{"compound": "ilmenite sodium bismuthate", "space_group": "R-3", "system": "+5.4% [11-20]/[1-100] shear strain", "lab value": "unstrained NaBiO3 (R-3): band gap = 2.62 eV", "method": "DFT-PBEsol", "computed band gap [eV]": 1.17}
{"compound": "cubic ZrZnK2O4", "space_group": "F-43m", "system": "under 6 GPa", "method": "DFT-PBE", "computed band gap [eV]": 1.73}
{"compound": "LaLuAl2O6", "space_group": "I-42m", "system": "+2% uniaxial strain along [110]", "method": "DFT-PBEsol", "computed band gap [eV]": 3.81}
{"compound": "cubic perovskite strontium titanate", "system": "(001) in-plane biaxial strain of -0.8%", "lab value": "unstrained SrTiO3 (Pm-3m): band gap = 3.2 eV (bulk)", "method": "PBE0", "computed band gap [eV]": 4.08}